{"formula": "w-aluminium nitride", "case": "Os substitutional on Al (Os_Al), charge 0, spin 1/2, about Cs symmetry, nucleus: Al with 4 N at 1.89 to 1.92 Å, 3.3 Å from the atom with the most spin, mean of 2 alike", "xc": "PBEsol on HSE06 geometries", "quadrupole coupling eQVzz/h of ²⁷Al [MHz]": 3.27, "net spin on the atom (in its Voronoi cell) [electrons]": 0.002}